Simulation summary

r2SCAN with HSE06 band edges run on V2Te2O9 (P2_1/c, no. 14), N incorporated on the O sublattice, 4e (0.19, 0.64, 0.95) finished: spectral width of the emission at room temperature (e⁻ capture, initial q = 0) = 0.54 eV